Simulation summary

[DFT-r2SCAN] PrCr2Si2C (001) [P4/mmm, tetragonal]: work function Φ = 2.38 eV
[DFT-r2SCAN] TmPdSn (010) [Pnma, orthorhombic]: work function Φ = 4.00 eV
[DFT-r2SCAN] HoPdGa [Pnma], (101) surface: work function Φ = 3.32 eV
[DFT-r2SCAN] CoNi [Pm-3m], (211) surface: work function Φ = 4.62 eV
[DFT-r2SCAN] FeCoNi2 (103) [P4/mmm, tetragonal]: work function Φ = 4.67 eV
[DFT-r2SCAN] SrOs3PtSb12 [R-3], (02-21) surface: work function Φ = 4.37 eV
[DFT-r2SCAN] Na2Sr2N (0001) [P-3m1, trigonal]: work function Φ = 2.60 eV
[DFT-r2SCAN] Sc2WB6 (30-34) [P6_3/mmc, hexagonal]: work function Φ = 4.11 eV
[r2SCAN+rVV10] AgGaAl2 (10-17) [R-3m, rhombohedral]: work function Φ = 4.37 eV
[DFT-r2SCAN] alpha-Ta5Si3 [I4/mcm], (310) surface: work function Φ = 4.12 eV
[DFT-r2SCAN] NaAl4W3Re4O27 [Pmc21], (210) surface: work function Φ = 4.86 eV
[r2SCAN+rVV10] Ba3Ge [Cmcm], (001) surface: work function Φ = 2.01 eV
[DFT-r2SCAN] NbBe2C2 (01-11) [P-3m1, trigonal]: work function Φ = 3.50 eV
[DFT-r2SCAN] AuCu3-type YSn3 (211): work function Φ = 3.90 eV
[DFT-r2SCAN] Ca2YC6 (112) [C2/m, monoclinic]: work function Φ = 2.84 eV
[DFT-PBEsol] MgPtBe2 (010) [Cmcm, orthorhombic]: work function Φ = 3.53 eV
[r2SCAN+D4] Pt5Te6 (0001) [P-31c, trigonal]: work function Φ = 4.70 eV
[DFT-r2SCAN] LuYCo4 (10-12) [P-3m1, trigonal]: work function Φ = 3.05 eV
[r2SCAN+rVV10] Ba3MgTe2S3 (10-10) [P6_3/m, hexagonal]: work function Φ = 3.62 eV
[DFT-r2SCAN] ScCo2In (331) [Fm-3m, cubic]: work function Φ = 3.86 eV
[DFT-r2SCAN] PaS (100) [Fm-3m, cubic]: work function Φ = 2.64 eV
[DFT-PBEsol] LiCaZn3Al4 (112) [P4/mmm, tetragonal]: work function Φ = 3.76 eV
[DFT-r2SCAN] SrErS2 (10-17) [R-3m, rhombohedral]: work function Φ = 2.61 eV
[DFT-r2SCAN] ReRuOs (012) [P2_1/m, monoclinic]: work function Φ = 5.02 eV